Simulation summary

| Formula | System | Functional | Remark | Result |
|---|---|---|---|---|
| Zr substituting for Ni at the Σ9 (221)[1-10] symmetric tilt grain boundary in CsCl-type NiAl | 0 K tensile test normal to the grain boundary with no lateral cell relaxation, one Zr atom for every 0.25 nm² of boundary, 56-site bicrystal model measuring 4.0 Å in its narrowest direction with a boundary every 14 Å | r2SCAN meta-GGA | a lower structure of the boundary may exist | mean lateral stress (at the highest normal stress, tension positive) 7.7 GPa; shear stress on the boundary plane (at the highest normal stress) 0.0 GPa |
| perfect crystal of CsCl-type IrAl | pulled normal to (111) at 0 K with the lateral lattice held and no shear, in its smallest cell, which allows no slip | r2SCAN meta-GGA | - | mean lateral stress (at the highest normal stress, tension positive) 24.0 GPa |